Calculated properties

TiIr2Ga (I4/mmm) by PET-OMat-S (machine-learned potential) => c44 96.27 GPa, ν_H 0.329, longitudinal acoustic velocity (polycrystalline average) 4.901 km s⁻¹, polycrystalline transverse sound velocity 2.477 km s⁻¹, Θ_D (elastic) 338.0 K
V3Co (Pm-3n), -1% biaxial strain in the (110) plane by HISS => computed band gap E_g 0.0 eV
cubic Ni₂La₂O₇ (Fd3̄m) by r²SCAN => reciprocal of the direction-averaged inverse hole effective mass 2.206 m0, VRH shear modulus G 80.39 GPa, E_VRH 209.6 GPa, c11 257.6 GPa, c12 137.6 GPa
tetragonal GaPd₆Mg (P4/mmm) by PET-OMAD-S (machine-learned potential) => VRH shear modulus G 36.96 GPa, E_VRH 102.7 GPa, c11 170.4 GPa, c12 139.2 GPa, c13 148.2 GPa, c33 174.3 GPa
MnFe5Ni2 (P42/mmc) by WC => magnetic moment 2.2 μB/atom
Ag4In3 (I4/mmm), at 10 GPa by GGA-PBEsol => volume per atom 18 A^3/atom
trigonal TiHf₂S₄Se₂ (P3̄m1) by HSE06+D3(BJ) (remark: doubtful: it includes the strain energy of another functional's geometry) => heat of formation -1.7 eV per atom
rhombohedral InZnSbTe (R3m), lattice fixed to that of ZnInAsTe by DFT-LDA => m_e* 0.08 m0
C10H7I2NO3S (P-1) by rVV10 => volume per atom 13 A^3/atom
La2SnBr2 (R-3m), +2% biaxial strain in the (0001) plane, other dimensions held by r2SCAN+D3(BJ) => computed smallest direct gap 0.794 eV
tetragonal ordered Ta₀.₅Nb₀.₅Se₄ (P422) by HSE => computed band gap E_g 0.0 eV
rhombohedral PtCo₂Fe₅ (R3m), lattice fixed to that of Fe₅Co₂Ni by HISS => density of states N(E) averaged over approximately E_F ± 0.2 eV 0.281 states/eV per atom, DOS spin polarization near E_F -28.05 %, maximum local spin moment 3.284 μB